{"compound": "Li2PoS3", "space_group": "P21/c", "method": "DFT (r2SCAN)", "mean Bader charge (Li) [e]": 0.91, "mean Bader charge (Po) [e]": 1.43, "mean Bader charge (S) [e]": -1.08}
{"compound": "Sc2NiSi", "space_group": "Amm2", "method": "DFT (r2SCAN)", "mean Bader charge (Sc) [e]": 1.52, "mean Bader charge (Ni) [e]": -1.50, "mean Bader charge (Si) [e]": -1.55}
{"compound": "Ni2IrSi", "space_group": "P4/mmm", "method": "DFT (r2SCAN)", "mean Bader charge (Ni) [e]": 0.09, "mean Bader charge (Ir) [e]": -1.05, "mean Bader charge (Si) [e]": 0.88}
{"compound": "C15H17N3O2", "space_group": "P-1", "method": "r2SCAN+rVV10", "mean Bader charge (C) [e]": 0.31, "mean Bader charge (H) [e]": 0.05, "mean Bader charge (O) [e]": -1.25, "mean Bader charge (N) [e]": -1.02}